{"formula": "CuGeNO", "sg": "Pmc2_1, no. 26", "case": "(010) slab, film 6.7 angstroms in thickness", "xc": "DFT-PBEsol", "electron affinity (EA) [eV]": 4.75}
{"formula": "FeF2", "sg": "Pbcn, no. 60", "case": "(010) slab, film 11.5 angstroms in thickness", "xc": "DFT-HSE06", "remark": "not the ground state; doubtful", "electron affinity (EA) [eV]": 2.77}
{"formula": "ordered In0.8Ga0.2As0.2Sb0.8", "sg": "Imm2, no. 44", "case": "(100) slab, film 9.0 angstroms in thickness", "xc": "DFT (LDA)", "electron affinity (EA) [eV]": 4.22}
{"formula": "Sn2Ti2ZrS10", "sg": "C2/m, no. 12", "case": "2D slab, 2 layers thick", "xc": "r²SCAN+D3(BJ)", "electron affinity (EA) [eV]": 5.89}
{"formula": "MnK2I5", "sg": "I4mm, no. 107", "case": "(100) slab, film 4.2 angstroms in thickness", "xc": "vdW-DF", "electron affinity (EA) [eV]": 5.24}
{"formula": "ordered CdS0.2Se0.8", "sg": "I-4, no. 82", "case": "(100) slab, film 19.1 angstroms in thickness", "xc": "DFT-HSE06", "electron affinity (EA) [eV]": 4.87}
{"formula": "ordered HgSe0.6Te0.4", "sg": "Imm2, no. 44", "case": "(010) slab, film 11.1 angstroms in thickness", "xc": "DFT-PBEsol", "electron affinity (EA) [eV]": 4.77}
{"formula": "VTiO4", "sg": "C222_1, no. 20", "case": "(110) slab, film 4.6 angstroms in thickness", "xc": "HSEsol", "electron affinity (EA) [eV]": 5.03}
{"formula": "Cd4PbTe5", "sg": "Imm2, no. 44", "case": "(100) slab, film 4.6 angstroms in thickness", "xc": "HSE12", "electron affinity (EA) [eV]": 3.10}
{"formula": "Ca6S5", "sg": "C2/m", "case": "(010) surface, 11.9 Å film", "xc": "HISS", "electron affinity (EA) [eV]": 1.90}
{"formula": "CrSbS3", "sg": "Pnma, no. 62", "case": "(001) slab, film 12.5 angstroms in thickness", "xc": "DFT-r2SCAN", "electron affinity (EA) [eV]": 4.33}
{"formula": "BiSb3Te6", "sg": "P2_1/m, no. 11", "case": "(010) slab, film 8.5 angstroms in thickness", "xc": "DFT-r2SCAN", "electron affinity (EA) [eV]": 4.25}
{"formula": "ordered In0.8Al0.2N", "sg": "I-4m2, no. 119", "case": "(100) slab, film 5.1 angstroms in thickness", "xc": "PBEsol+D3(BJ)", "remark": "doubtful: the cells may differ in a second way, such as a distortion that only some of them made, so their differences needn't come from the stated change", "electron affinity (EA) [eV]": 4.64}
{"formula": "LaFI2", "case": "Bi-on-La substitution in a sheet, 1 in every 9 substituted", "xc": "DFT-PBEsol", "electron affinity (EA) [eV]": 3.69}
{"formula": "TiNaCs2Cl6", "case": "(110) thin film, approx. thickness 11 Å, I instead of the outermost Cl", "xc": "DFT-r2SCAN", "electron affinity (EA) [eV]": 4.58}
{"formula": "SrGeF", "case": "(11-20) film, about 8 Å thick (on the ordered crystal's own axes), with Pb for the outermost Ge", "xc": "BLYP", "electron affinity (EA) [eV]": 2.48}
{"formula": "InMgBr3", "sg": "Pnma, no. 62", "case": "(001) slab, film 22.7 angstroms in thickness", "xc": "DFT (LDA)", "electron affinity (EA) [eV]": 4.07}
{"formula": "MgNaRbO2", "case": "(001) thin film, ≈9-Å-thick layer with the outermost Rb substituted by K, indices in the ordered crystal's lattice basis", "xc": "rVV10", "electron affinity (EA) [eV]": 2.22}
{"formula": "Cd2SeTe", "sg": "I-42d", "case": "(110) surface, 6.7 Å film", "xc": "HSEsol", "electron affinity (EA) [eV]": 3.79}
{"formula": "ordered Sr0.8Ca0.2O", "sg": "I4/m, no. 87", "case": "(001) slab, film 5.1 angstroms in thickness", "xc": "DFT (LDA)", "electron affinity (EA) [eV]": 1.52}
{"formula": "Sr2NH", "sg": "R-3m, no. 166", "case": "(11-20) slab, film 13.2 angstroms in thickness", "xc": "r²SCAN+rVV10", "electron affinity (EA) [eV]": 1.40}
{"formula": "TaNaBr6", "sg": "C2/m, no. 12", "case": "2D slab, 1 ML", "xc": "SG4", "electron affinity (EA) [eV]": 4.76}
{"formula": "Al2GeO5", "sg": "Cmcm, no. 63", "case": "(001) slab, film 4.7 angstroms in thickness", "xc": "vdW-DF3-opt2", "electron affinity (EA) [eV]": 3.53}
{"formula": "RbBS2", "sg": "R-3c", "case": "(10-11) surface, 11.2 Å film", "xc": "MS1", "electron affinity (EA) [eV]": 2.22}
{"formula": "Ba2NiF6", "case": "(0001) film, about 9 Å thick (on the ordered crystal's own axes), with Pb for the outermost Ba", "xc": "TASK", "electron affinity (EA) [eV]": 2.41}
{"formula": "Bi2CaO4", "sg": "C2/m, no. 12", "case": "(001) slab, film 12.2 angstroms in thickness", "xc": "vdW-DF3-opt2", "electron affinity (EA) [eV]": 3.80}
{"formula": "ordered In0.6Al0.4P0.6As0.4", "sg": "Imm2, no. 44", "case": "(100) slab, film 8.2 angstroms in thickness", "xc": "DFT-HSE06", "electron affinity (EA) [eV]": 3.79}
{"formula": "VMo2Se6", "sg": "Cm, no. 8", "case": "2D slab, 2 layers thick", "xc": "DFT-HSE06", "remark": "doubtful", "electron affinity (EA) [eV]": 5.13}
{"formula": "LaSF", "sg": "P-6m2, no. 187", "case": "(11-20) slab, film 16.4 angstroms in thickness", "xc": "DFT-PBEsol", "electron affinity (EA) [eV]": 3.36}
{"formula": "TiSr2O3F2", "sg": "P4/nmm, no. 129", "case": "(100) slab, film 5.6 angstroms in thickness", "xc": "BEEF-vdW", "electron affinity (EA) [eV]": 2.88}
{"formula": "tetragonal YOCl", "case": "(100) slab, film 9.7 angstroms in thickness", "xc": "DFT-PBEsol", "electron affinity (EA) [eV]": 1.59}
{"formula": "PdRb2H4", "sg": "I4/mmm, no. 139", "case": "(100) slab, film 12.0 angstroms in thickness", "xc": "DFT-PBEsol", "electron affinity (EA) [eV]": 2.11}